Calculations on the gas-phase reaction InH2(NH2) → InH2 + NH2 with a collision-limit estimate on r²SCAN-D4//PBE0-D3(BJ) (remark: not checked against measurements) yield an upper-bound log10 k(p→∞) at 200 °C, with k in s⁻¹ of -16.0, an upper-bound log10 k(p→∞) at 300 °C, with k in s⁻¹ of -10.2 and an upper-bound log10 k(p→∞) at 400 °C, with k in s⁻¹ of -6.1.
Calculations on the aqueous cleavage of the Si-N bond of Si(OH)F2-NHSiH3 (a cluster model of silicon nitride) by HF with H3O⁺ (3 further explicit waters, etchant at 1 mol/L, its parts already together, associative path) with ωB97M-V/C-PCM//B3LYP-D4 (remark: this method missed its lab check) yield a Gibbs free energy of association of the separated reactants into the reactant complex at 25 °C of 32.8 kJ mol⁻¹, a free energy of activation from the separated reactants to the first transition state at 25 °C (Si–F bond formation with 2 hydrogen transfers) of 54.5 kJ mol⁻¹, a G_rel of the 1st intermediate (adduct, T = 25 °C, referenced to separated reactants) of 31.2 kJ mol⁻¹, a second-intermediate free energy referenced to the free reactants (adduct, 25 °C) of -20.0 kJ mol⁻¹ and a free energy of the product complex with respect to the isolated reactants at 25 °C of -52.9 kJ mol⁻¹.
Calculations on the aqueous oxidation of the Ge-Ge bond of GeH3-GeH3 (a cluster model of germanium) by peracetic acid (3 further explicit waters, etchant at 1 mol/L, one-step oxidation) with B3LYP-D4/C-PCM (remark: this method missed its lab check; B3LYP-D4 and ωB97M-V disagree, so the saddle may be misplaced; ωB97M-V's barriers for Ge and SiGe are far above those from measured etch rates) yield a Gibbs free energy rise ΔG (25 °C, between the two barrier-defining points of ωB97M-V) of 121.7 kJ mol⁻¹.
Calculations on the aqueous cleavage of the Si-Si bond of Si(SiH3)(CH3)(OH)-SiH3 (a cluster model of silicon with carbon) by HF (associative attack at 1 molar etchant, with 3 more water molecules included explicitly) with ωB97M-V/C-PCM//B3LYP-D4 (remark: this method missed its lab check) yield a Gibbs free energy of association of the separated reactants into the reactant complex at 25 °C of 20.7 kJ mol⁻¹, a free energy of activation from the separated reactants to the first transition state at 25 °C (Si–F bond formation with 2 hydrogen transfers) of 86.6 kJ mol⁻¹, a Gibbs free energy of the intermediate (adduct) relative to the separated reactants at 25 °C of 78.3 kJ mol⁻¹, a ΔG‡ of TS2 for Si–Si scission with 2 H transfers at 25 °C, measured from the separated reactants of 95.6 kJ mol⁻¹ and a free energy of the product complex with respect to the isolated reactants at 25 °C of -104.5 kJ mol⁻¹.
With HSE06 on r²SCAN geometries, we obtain for a Ga atom (bonded to 4 O; 2.85 Å from the defect) at an O vacancy holding one H (charge -1; as H on metal; the missing O was bonded to 1 In and 2 Ga; nearest metals Zn at 1.7 Å, In at 1.8 Å, In at 2.3 Å, In at 2.4 Å and Ga at 3.5 Å) in amorphous In-Ga-Zn oxide (In:Ga:Zn = 4:1:1) (remark: such values missed their lab check; a learned potential made the glass; metals trap two of the electrons, and in HSE06 such forms are almost never as stable as charge +1) a C_Q(⁷¹Ga) of 19.6 MHz.
With PBE0-D3(BJ)//ωB97X-D3(BJ), we obtain for gaseous CF3CHO (name: trifluoroacetaldehyde) an IE_v of 11.38 eV and an IE_ad of 10.89 eV.
With HISS, we obtain for N on O's site in amorphous In-Ga-Zn oxide (In:Ga:Zn = 2:1:1) (at an O site originally bonded to Ga at 1.83 Å, Ga at 1.88 Å, In at 2.12 Å) (remark: a learned potential made the glass; not checked against measurements, and a related check on crystals missed; one site in one model) a reaction energy for filling the oxygen vacancy with ½N2 (charge state 0 → -1, Fermi level at the CBM, negative if favorable) of -0.54 eV and a reaction energy for filling the oxygen vacancy with ½N2 (charge state +2 → -1, Fermi level at the CBM, negative if favorable) of -0.52 eV.
Calculations on Pt5SiSb [P4/mmm] (cell and coordinates from the r²SCAN meta-GGA) with LAK yield a ρλ along the a axis at constant λ of 20.5 ×10⁻¹⁶ Ω m², a product of bulk resistivity and electron mean free path for current along c, with constant mean free path of 11.4 ×10⁻¹⁶ Ω m² and a ρλ product (constant mean free path, from the direction-averaged conductivity) of 16.2 ×10⁻¹⁶ Ω m².